Computed values

reaction IrCp(CO)2* → Ir(CO)2* + (Cp)* on Ir(111) precovered with 1.9 (Cp) per nm², in-plane cell area 1.61 nm²; harmonic transition-state theory on rev-vdW-DF2 (remark: this method missed its lab check on clean surfaces' barriers; the layer has a lower arrangement that the search missed; may be too fast, as any rise to the separated fragments isn't counted); log10 of the reactive uptake coefficient at 300 °C, excluding site blocking by the layer 0.0
reaction Cu(hfac)(cod)* → Cu(cyclo[CCH2CH2CHCHCH2CH2CH])(hfac)* + H* on Al-terminated θ-CuAl2(001) precovered with 13.7 H per nm², 1.83 nm² cell, cod: 1,5-cyclooctadiene, hfac: hexafluoroacetylacetonate; harmonic transition-state theory on optB88-vdW//rev-vdW-DF2 (remark: the same calculation in rev-vdW-DF2 missed its lab check on clean surfaces' barriers; the barrier may be too high, as the path starts above the reactants' lowest state; the surface itself rearranges; the layer rearranges into a higher form than its reference, and a lower one may exist; may include a further rebuilding of the surface; a lower path, on which other bonds change too, may exist; any barrier to entering the layer is left out; may be too fast, as any rise to the separated fragments isn't counted); log10 of the reactive uptake coefficient at 300 °C, excluding site blocking by the layer -0.2
elementary step Ru(dmbd)(CO)3* → Ru(CO)3* + dmbd* on NH-precovered Ru(0001) (7.5 NH/nm²), 1.59 nm² cell, dmbd: 2,3-dimethylbutadiene; harmonic transition-state theory on optB88-vdW//rev-vdW-DF2 (remark: the same calculation in rev-vdW-DF2 missed its lab check on clean surfaces' barriers; the layer has a lower arrangement that the search missed; a lower path may have been missed; only an estimate, as no saddle converged; may be too fast, as any rise to the separated fragments isn't counted); log10 of the reactive uptake coefficient at 300 °C, excluding site blocking by the layer 0.0
the reaction Ni(CO)4* → Ni(CO)3* + CO* on Al/Ni-terminated NiAl(110) precovered with 5.3 CH3 per nm², 0.94 nm² cell; harmonic transition-state theory on optB88-vdW//rev-vdW-DF2 (remark: the same calculation in rev-vdW-DF2 missed its lab check on clean surfaces' barriers; any barrier to entering the layer is left out; may be too fast, as any rise to the separated fragments isn't counted); log10 of the reactive uptake coefficient at 300 °C, excluding site blocking by the layer 0.0
H2O2* → OOH* + H* step on an Rh(111) slab with 2.5 Me-amd per nm² already adsorbed, 1.57 nm² cell, Me-amd: N,N'-dimethylacetamidinate; harmonic transition-state theory on rev-vdW-DF2 (remark: this method missed its lab check on clean surfaces' barriers; any barrier to entering the layer is left out; may be too fast, as any rise to the separated fragments isn't counted; a reactant or product has no intact minimum); log10 of the reactive uptake coefficient at 300 °C, excluding site blocking by the layer 0.0
the reaction TiCl4* → TiCl3* + Cl* on Si-terminated C54-TiSi2(111) precovered with 8.8 CH3 per nm², 1.36 nm² cell; harmonic transition-state theory on rev-vdW-DF2 (remark: this method missed its lab check on clean surfaces' barriers; the surface itself rearranges; may include a further rebuilding of the surface; may be too fast, as any rise to the separated fragments isn't counted); log10 of the reactive uptake coefficient at 300 °C, excluding site blocking by the layer -13.6
CH3OH* → CH2OH* + H* on Mo(321) precovered with 1.2 C6H6/nm², in-plane cell area 1.67 nm²; harmonic transition-state theory on rev-vdW-DF2 (remark: this method missed its lab check on clean surfaces' barriers; any barrier to entering the layer is left out); log10 of the reactive uptake coefficient at 300 °C, excluding site blocking by the layer -0.4
the reaction Co(tmeda)Cl2* → Co(tmeda)Cl* + Cl* on Co/Si-terminated CoSi(100) precovered with 2.6 N(CH3)2 per nm², 1.56 nm² cell, tmeda: tetramethylethylenediamine; harmonic transition-state theory on RPBE//rev-vdW-DF2 (remark: any barrier to entering the layer is left out; no saddle was found on the path; may be too fast, as any rise to the separated fragments isn't counted); log10 of the reactive uptake coefficient at 300 °C, excluding site blocking by the layer -20.3